First-principles data

| crystal | symmetry | system | method | result |
|---|---|---|---|---|
| Ga2PtRu | P4/mmm | - | MS1 | near-Fermi-level density of states (DOS, window half-width ≈ 0.2 eV) 0.229 states/eV per atom |
| Li3Te | Pm-3m | keeping the Ag3Te lattice | TM | near-Fermi-level density of states (DOS, window half-width ≈ 0.2 eV) 0.181 states/eV per atom |
| AgAuMgTi | F-43m | - | GGA-PBEsol | near-Fermi-level density of states (DOS, window half-width ≈ 0.2 eV) 0.586 states/eV per atom; ⟨vF⟩ 3.752 10⁵ m/s; Voigt–Reuss–Hill shear modulus 42.75 GPa; E_Hill 114.5 GPa; elastic modulus C11 141.4 GPa; elastic modulus C12 106.4 GPa |
| CrGa2Se4 | P-3m1 | - | r²SCAN | near-Fermi-level density of states (DOS, window half-width ≈ 0.2 eV) 0.374 states/eV per atom; spin polarisation near the Fermi level 72.00 %; largest atomic spin magnetic moment 3.706 μB |